CHCHO(a) → C2H2(a) + O(a) on the Mo(111) facet; rev-vdW-DF2 (remark: not checked against measurements); ΔE_r (each adsorbed species calculated separately) -1.26 eV
CH3CO(a) → CH2CO(a) + H(a) on the W(110) facet; r2SCAN+rVV10//rev-vdW-DF2 (remark: not checked against measurements); ΔE_r (each adsorbed species calculated separately) -0.32 eV
CCH2OH(a) → CCHOH(a) + H(a) on the Ru(0001) facet; rev-vdW-DF2 (remark: not checked against measurements); ΔE_r (each adsorbed species calculated separately) -0.45 eV
O atom transfer from adsorbed HCO to the Al-terminated Al3Ta(110) surface, leaving CH*; optB88-vdW//rev-vdW-DF2 (remark: not checked against measurements); ΔE_r (each adsorbed species calculated separately) -1.77 eV
a-HfO2 (6.7 OH/nm²), reaction OH* + PhSH → SPh* + H2O (PhSH = benzenethiol), surface cell area 1.19 nm²; HSE06-D3(BJ)//r2SCAN+rVV10 (remark: not checked against measurements; one patch of a glass that a learned potential made); reaction energy with the products still adsorbed, referenced to the separated reactants -1.26 eV; reaction energy from the separated reactants to the separated products 0.48 eV; reaction energy including product desorption, relative to the separated reactants, with the surface annealed 0.23 eV; product desorption energy 1.74 eV
Si(100)-(2×1), with one F on each dimer atom, etch step (*Si)2(*SiF)Si• + F2(g) → (*Si)2(*SiF)SiF + F(g) (the dangling bond taking F from F2), 1.18 nm² cell; HSE06-D3(BJ)//r2SCAN+rVV10 (remark: not checked against measurements; other bonds change too; the path was followed in a higher electronic state); reaction energy from the separated reactants to the adsorbed products, before desorption -7.53 eV; desorption energy (E_des) of the gas-phase product 3.48 eV
the reaction CHCHCHCHC* → CCHCHCHC* + H* on Rh(111); RPBE//rev-vdW-DF2 (remark: not checked against measurements); ΔE_r (each adsorbed species calculated separately) -0.27 eV
surface reaction MoO2(NH)(ads) → MoO2(ads) + NH(ads) on Mo/N-terminated β-Mo2N(001); rev-vdW-DF2 (remark: this method puts whole depositions too far uphill); ΔE_r (each adsorbed species calculated separately) -0.44 eV
surface reaction AlH(CH3)2Cl(ads) + Ir(CO)3(ads) → Ir(CH3)(CO)3(ads) + AlH(CH3)Cl(ads) on Al/Ir-terminated IrAl(110); rev-vdW-DF2 (remark: this method puts whole depositions too far uphill; a bond is so stretched that an adsorbate may be little more than its pieces); ΔE_r (each adsorbed species calculated separately) -0.17 eV
amorphous SiO2 with 4.1 OH per nm², reaction O-H* + Zr(NMe2)4 → O-Zr(NMe2)3* + HNMe2 (Zr(NMe2)4 = tetrakis(dimethylamido)zirconium) at a full inhibitor layer of (dimethylamino)trimethylsilane (bound by SiMe3(NMe2) + H* → SiC3H9* + C2H7N; 2.8 per nm²), less one molecule per cell,, 1.45 nm² cell; optB88-vdW//r2SCAN+rVV10 (remark: not checked against measurements; one patch of a glass that a learned potential made; the slab has a lower form); reaction energy with the products still adsorbed, referenced to the separated reactants -2.08 eV; reaction energy from the separated reactants to the separated products -1.11 eV
SiCl2 transfer from adsorbed cyclo[CH(SiCl2)CHCHCHCH] to the Si-terminated PtSi(011) surface (indexed with b < a < c) to leave adsorbed Cp; RPBE//rev-vdW-DF2 (remark: not checked against measurements); ΔE_r (each adsorbed species calculated separately) 0.34 eV
otherwise bare GaN(10-10), reaction CH3* + H* → CH4(g) (recombinative desorption) at two top atoms that surface each other across a trough (Ga-CH3 and N-H), 1.32 nm² supercell; HSE06-D3(BJ)//r2SCAN+rVV10 (remark: not checked against measurements); ΔE_rxn (separated products) 1.18 eV; energy change of reaction up to the adsorbed products 0.88 eV; E_des of the gaseous product 0.30 eV
CCHCHC(C)O(a) → CCHCHCC(a) + O(a) on the Ir(211) facet; optB88-vdW//rev-vdW-DF2 (remark: not checked against measurements); ΔE_r (each adsorbed species calculated separately) -0.24 eV
elementary step SiCl2CH3* → CH3* + SiCl2* on the Ru/Si-terminated (110) surface of RuSi in the CsCl structure type; optB88-vdW//rev-vdW-DF2 (remark: not checked against measurements); ΔE_r (each adsorbed species calculated separately) 0.85 eV
hydroxylated m-ZrO2(-111) surface (4.5 bridging OH/nm²), reaction HfCpCl3 → Hf(C5H5)Cl2* + Cl* (HfCpCl3 = trichloro(cyclopentadienyl)hafnium), surface cell area 1.33 nm²; r2SCAN+rVV10 (remark: not checked against measurements); reaction energy with the products still adsorbed, referenced to the separated reactants -3.20 eV
surface reaction CH2OH_ads → HCHO_ads + H_ads on CoSi2(110), Co/Si termination; optB88-vdW//rev-vdW-DF2 (remark: not checked against measurements); ΔE_r (each adsorbed species calculated separately) -0.72 eV
the reaction Nb(N(CH3)2)2* → Nb(CH3NCH2)(N(CH3)2)* + H* on Si-terminated NbSi2(10-12); r2SCAN+rVV10//rev-vdW-DF2 (remark: this method puts whole depositions too far uphill); ΔE_r (each adsorbed species calculated separately) -0.18 eV
formation of surface-bound CHCHCHCHCCCHCH from adsorbed cyclo[CCCHCHCHCHCHCH] on the Si termination of IrSi(011) (lattice constants b < a < c); rev-vdW-DF2 (remark: not checked against measurements); ΔE_r (each adsorbed species calculated separately) -0.41 eV
4H-SiC (0001) surface with the remaining sites H-covered, reaction C2H2(g) → C2H2* (addition to dangling bonds; one C atom bonds to each site) at two neighbouring top atoms (bare Si and bare Si), 0.98 nm² supercell; RPBE//r2SCAN+rVV10 (remark: not checked against measurements; its electronic state is in doubt); reaction energy ΔE, separated reactants → product -3.66 eV
non-crystalline Si3N4 with 4.3 surface NH2 and 4.3 surface NH per square nanometer, reaction [C4H8O]* + Mo(CO)6 → [C4H8O]Mo(CO)5* + CO at a full inhibitor layer of butanal (bound by butanal → C4H8O*; 0.9 per nm²), surface cell area 1.16 nm²; r2SCAN+rVV10 (remark: not checked against measurements; its edge-sharing tetrahedra may be unusually reactive; one patch of a glass that a learned potential made; the slab has a lower form); reaction energy with the products still adsorbed, referenced to the separated reactants 1.44 eV
reaction Ni(acac)2* → Ni(CH3C(O)CHC(CH2)O)(acac)* + H* on Si-terminated NiSi2(111), acac: acetylacetonate; optB88-vdW//rev-vdW-DF2 (remark: this method puts whole depositions too far uphill); ΔE_r (each adsorbed species calculated separately) -1.07 eV
reaction Ti(CH3CH(CH3)O)(NH2)* → Ti(CH3CH(CH3)OH)(NH)* on N/Ti-terminated TiN(100); rev-vdW-DF2 (remark: this method puts whole depositions too far uphill); ΔE_r (each adsorbed species calculated separately) 1.85 eV
unpassivated RuAl(110) surface, etch step CCl4(g) → CCl3 (on 1 Ru) + Cl (on 1 Ru), where the CCl3 is held only through its Cl, with no bond from its C to the surface (CCl4 breaking its C-Cl bond), 1.00 nm² supercell; RPBE//r2SCAN+rVV10 (remark: not checked against measurements; a far lower form of the product probably exists; its electronic state is in doubt; r2SCAN+rVV10's magnetism here may be an artefact; the product is barely a minimum); ΔE_rxn (separated reactants → product) -0.08 eV
a-TiO2 (4.1 OH/nm²), reaction O-[C4H12NSi]* + Ti(NMe2)4 → O-Ti(NMe2)3* + [C4H12NSi]NMe2* (Ti(NMe2)4 = tetrakis(dimethylamido)titanium) at a full inhibitor layer of bis(dimethylamino)dimethylsilane (bound by SiMe2(NMe2)2 + H* → SiC4H12N* + C2H7N; 2.0 per nm²), surface cell area 1.46 nm²; optB88-vdW//r2SCAN+rVV10 (remark: not checked against measurements; one patch of a glass that a learned potential made); reaction energy with the products still adsorbed, referenced to the separated reactants -0.64 eV